DFT results

- ordered Hf0.5Zr0.5O2 (No. 7), P diffusing interstitially, an ordered alloy, path: the lowest for long-range travel along one line, charge -1: DFT-PBEsol (remark: not checked against measurements) migration barrier 0.54 eV
- Ti2CN (No. 141), Co diffusing interstitially, ordered alloy: DFT-r2SCAN (remark: not checked against measurements) activation energy for migration in the [100] direction 0.92 eV, activation energy for migration in three dimensions 1.26 eV, transition-state solution energy of Co, highest saddle, vs. elemental bulk Co 6.47 eV